DFT results

gas-phase dissociation SbCl3(SMe2) → SbCl2(SMe2) + Cl by B2GP-PLYP-D3(BJ)//ωB97X-D3(BJ) (remark: not checked against measurements) → bond dissociation energy at 0 K 3.39 eV
gas-phase dissociation TeMe(NHtBu) → TeMe + NHtBu by ωB97M-V//ωB97X-D3(BJ) (remark: not checked against measurements) → bond dissociation energy at 0 K 1.99 eV